According to LAK, a (0001)-oriented surface of C40 CrSi2 [No. 180] (10.5 Å film) has a work function of 4.14 eV. In experiments on CrSi2 (P6222), the work function is 3.9 eV (approximate mid-value of reported values).
At the optB86b-vdW level, the (100) surface of CoPtGeSi [P21] (9.6 Å film) shows a work function of 4.82 eV.